According to r2SCAN + harmonic transition-state theory, diffusion of interstitial C in Nb<sub>2</sub>N (P-31m, no. 162) (direction of highest diffusivity, parallel to the (001) plane, at equilibrium C replaces one N and pushes it off its site) (remark: not checked against measurements; the lowest interstitial has a host atom off its site, which may take a high barrier to reach; in the undisturbed crystal it would dissolve less, bind to vacancies more strongly and perhaps move faster; reaching this path from the most stable site may cost more) has a log₁₀[D(100 °C)/(m² s⁻¹)] of -48.4, a log₁₀[D(400 °C)/(m² s⁻¹)] of -29.8, a log₁₀[D(800 °C)/(m² s⁻¹)] of -21.3, an apparent activation energy of the diffusion coefficient at 400 °C of 3.07 eV and a log10 of the diffusion pre-exponential factor D<sub>0</sub> (m²/s) at 400 °C of -6.8. According to r2SCAN + harmonic transition-state theory, diffusion of interstitial S in TiSi<sub>2</sub> (Cmcm, no. 63) (migrating sulfur ejects and replaces a lattice silicon atom, in the [010] direction, where transport is slowest) (remark: not checked against measurements; an unconverged hop may be higher; most of the impurity would be trapped at vacancies, so a measured diffusivity would be lower) has a log₁₀[D(100 °C)/(m² s⁻¹)] of -23.8, a log₁₀[D(400 °C)/(m² s⁻¹)] of -16.1, a log₁₀[D(800 °C)/(m² s⁻¹)] of -12.5, an apparent activation energy of the diffusion coefficient at 400 °C of 1.27 eV and a log10 of the diffusion pre-exponential factor D<sub>0</sub> (m²/s) at 400 °C of -6.6.